PET-OMat-S (machine-learned potential) gives Co1 Cu3 Ni6 Ru5 [P31m] a G$_{VRH}$ of 97.10 GPa, a modulus of elasticity (Hill average) of 252.4 GPa, a highest zone-center phonon frequency of the computed cell of 275.7 cm^-1, a formation energy referenced to the P-3m1 phases of Co$_{2}$Ni$_{2}$Cu and Ru$_{2}$Ni$_{2}$Cu of 10.77 meV/atom, a Poisson's ratio (Hill) of 0.300 and a longitudinal sound speed in the polycrystalline material of 5.798 km/s.
PET-OMat-S (machine-learned potential) gives Al1 As1 Cd1 Se1 [R3m] a G$_{VRH}$ of 26.03 GPa, a modulus of elasticity (Hill average) of 67.27 GPa, a Poisson's ratio (Hill) of 0.292, a longitudinal sound speed in the polycrystalline material of 4.370 km/s, a transverse wave speed c$_{T}$ in a polycrystalline solid of 2.369 km/s and a Debye temperature (elastic) of 264.8 K.
PET-MAD-S 1.6 (machine-learned potential) gives C1 N3 Ta4 [P-6m2] a G$_{VRH}$ of 207.7 GPa, a modulus of elasticity (Hill average) of 497.4 GPa, a stiffness matrix element C11 of 550.1 GPa, a stiffness matrix element C12 of 128.7 GPa, a stiffness matrix element C13 of 101.5 GPa and a stiffness matrix element C33 of 713.3 GPa.
MACE-MPA-0 (machine-learned potential) predicts that Al5 Co1 Cu1 Pt1 [P4mm] has a G$_{VRH}$ of 37.49 GPa, a modulus of elasticity (Hill average) of 102.5 GPa, a stiffness matrix element C11 of 183.8 GPa, a stiffness matrix element C12 of 105.7 GPa, a stiffness matrix element C13 of 102.9 GPa and a stiffness matrix element C33 of 167.2 GPa.
PET-OMat-S (machine-learned potential) predicts that HfTiV2Mo8 [Pmm2] has a G$_{VRH}$ of 46.70 GPa, a modulus of elasticity (Hill average) of 129.5 GPa, a highest zone-center phonon frequency of the computed cell of 351.2 cm^-1, a formation energy referenced to the P-4m2 phases of TiV$_{3}$Mo$_{8}$ and Hf$_{3}$TiMo$_{8}$ of 0.562 meV/atom, a Poisson's ratio (Hill) of 0.386 and a longitudinal sound speed in the polycrystalline material of 5.297 km/s.
SevenNet-l3i5 (machine-learned potential) gives NbNO [I41md] a G$_{VRH}$ of 39.78 GPa, a modulus of elasticity (Hill average) of 111.2 GPa, a stiffness matrix element C11 of 381.8 GPa, a stiffness matrix element C12 of 125.8 GPa, a stiffness matrix element C13 of 133.8 GPa and a stiffness matrix element C33 of 188.4 GPa.
MACE-MPA-0 (machine-learned potential) gives As2 Cr1 Cu1 Sr1 [I-4m2] a G$_{VRH}$ of 23.00 GPa, a modulus of elasticity (Hill average) of 60.11 GPa, a stiffness matrix element C11 of 99.04 GPa, a stiffness matrix element C12 of 25.12 GPa, a stiffness matrix element C13 of 40.92 GPa and a stiffness matrix element C33 of 60.88 GPa.
HSE06 predicts that magnesium gallium selenide (MgGa$_{2}$Se$_{4}$) [P-42m] has a G$_{VRH}$ of 22.21 GPa, a modulus of elasticity (Hill average) of 56.24 GPa, a stiffness matrix element C11 of 62.42 GPa, a stiffness matrix element C12 of 41.27 GPa, a stiffness matrix element C13 of 25.25 GPa and a stiffness matrix element C33 of 56.33 GPa.
PET-OMat-S (machine-learned potential) predicts that Ge1 La2 Pt2 Si3 [Amm2] has a G$_{VRH}$ of 53.72 GPa, a modulus of elasticity (Hill average) of 138.4 GPa, a highest zone-center phonon frequency of the computed cell of 330.0 cm^-1, a formation energy referenced to the Cmcm phases of LaPtSi$_{2}$ and LaPtGe$_{2}$ of -23.07 meV/atom, a Poisson's ratio (Hill) of 0.288 and a longitudinal sound speed in the polycrystalline material of 4.607 km/s.
PET-OMat-S (machine-learned potential) predicts that Ge3 Si1 Sn2 [I-4m2] has a G$_{VRH}$ of 33.54 GPa, a modulus of elasticity (Hill average) of 82.52 GPa, a stiffness matrix element C11 of 100.8 GPa, a stiffness matrix element C12 of 18.63 GPa, a stiffness matrix element C13 of 34.69 GPa and a stiffness matrix element C33 of 80.95 GPa.
MACE-MPA-0 (machine-learned potential) predicts that Co4 Mo1 Rh1 Ru1 Ta1 [Amm2] has a G$_{VRH}$ of 105.6 GPa, a modulus of elasticity (Hill average) of 275.7 GPa, a highest zone-center phonon frequency of the computed cell of 239.9 cm^-1, a formation energy referenced to the Amm2 phases of TaMoRuCo$_{5}$ and TaMoRuRh$_{5}$ of 4.476 meV/atom, a Poisson's ratio (Hill) of 0.305 and a longitudinal sound speed in the polycrystalline material of 5.698 km/s.
HSE06 predicts that Ca2 Mn1 O3 [Immm] has a G$_{VRH}$ of 72.99 GPa, a modulus of elasticity (Hill average) of 183.7 GPa, a maximum site-projected spin moment of 4.488 μB, a Poisson's ratio (Hill) of 0.258, a longitudinal sound speed in the polycrystalline material of 7.517 km/s and a transverse wave speed c$_{T}$ in a polycrystalline solid of 4.292 km/s.